Computed values

[r²SCAN+U+rVV10] TiCl3 [Cc]: formation energy from the elements = -1.85 eV per atom; vs experiment: TiCl3 (phase not stated): formation enthalpy = -172.3 kcal/mol (298 K, reduction equilibria)
[DFT-r2SCAN] KMn3O6 [Cmcm]: calculated energy gap = 0.61 eV
[DFT-r2SCAN] CaFeO3 [Pnma]: formation energy from the elements = -2.27 eV per atom
[DFT-r2SCAN] LiRh6SiP3 [P-6m2]: formation energy from the elements = -0.85 eV per atom